First-principles data

Ti3Ni2Pt (P2/m); r²SCAN; intraband plasma frequency: 3.41 eV; √⟨v_F²⟩: 2.79 ×10⁵ m/s; interconnect figure of merit ρλ: 12.6 ×10⁻¹⁶ Ω m²; min. plasma freq.: 2.29 eV; maximum plasma frequency: 4.23 eV; resistivity–mean free path product along the best axis: 8.48 ×10⁻¹⁶ Ω m²
Li2CrS3 (#15); r²SCAN; intraband plasma frequency: 0.85 eV; √⟨v_F²⟩: 1.48 ×10⁵ m/s; interconnect figure of merit ρλ: 115 ×10⁻¹⁶ Ω m²; min. plasma freq.: 0.79 eV; maximum plasma frequency: 0.94 eV; resistivity–mean free path product along the best axis: 105 ×10⁻¹⁶ Ω m²